Calculated properties

When a freestanding (011)-oriented monoclinic Hf0.5Zr0.5O2 (P21/c) thin film with a thickness of 8 cation layers (Hf and Zr in alternate planes, with 3 × (O replaced by 2 F) on each face per 38 Å² cell) is calculated with r2SCAN+rVV10 (remark: not checked against measurements), the magnitude of the vacuum-level step across the film is 0.01 eV.
We ran LDA on r2SCAN+rVV10 geometries on a freestanding (111)-oriented cubic Fm-3m HfO2 thin film with a thickness of 5 cation layers (with 1 HF taken up on each face per 44 Å² cell) (remark: not checked against measurements; the film left that phase as it relaxed, and what it became depends on the search; sensitive to the arrangement of H) and found that its magnitude of the vacuum-level step across the film is 0.00 eV.
We ran PBEsol on r2SCAN+rVV10 geometries on an unsupported 4-cation-layer slab model of the brookite TiO2 (210) surface (indexed on a 9.2 × 5.4 × 5.1 Å cell, with 4 H2O taken up on each face per 73 Å² cell) (remark: not checked against measurements; sensitive to the arrangement of H) and found that its magnitude of the vacuum-level step across the film is 0.38 eV.
When a freestanding (111)-oriented cubic Fm-3m ZrO2 thin film with a thickness of 5 cation layers (with 2 × (O replaced by NH) on each face per 45 Å² cell) is calculated with LDA on r2SCAN+rVV10 geometries (remark: not checked against measurements; the film left that phase as it relaxed, and what it became depends on the search; sensitive to the arrangement of H), the magnitude of the vacuum-level step across the film is 0.00 eV.